{"compound": "Pt", "method": "EAM (force field)", "shear modulus (Hill average) [GPa]": 62.11, "Young's modulus (Hill average) [GPa]": 173.5, "elastic constant C11 [GPa]": 341.8, "elastic constant C12 [GPa]": 250.0, "elastic constant C44 [GPa]": 76.06, "Poisson's ratio (Hill average)": 0.397, "lab value": "shear modulus = 61 GPa (fcc), Young's modulus = 171 GPa (298 K, commercially pure), C11 = 347 GPa (cubic, single crystal, 298 K), C12 = 251 GPa (cubic, single crystal, 298 K), C44 = 76.5 GPa (single crystal, 300 K), Poisson's ratio = 0.39"}